1. ordered Ga0.6Al0.4As [R3m], (11-20) facet, 8.1 Å thick film: DFT (PBE) average nearest-neighbor distance ⟨dNN⟩ 2.466 Å, separation of the film's two opposite outermost atomic planes 6.636 Å, shortest interatomic distance 2.447 Å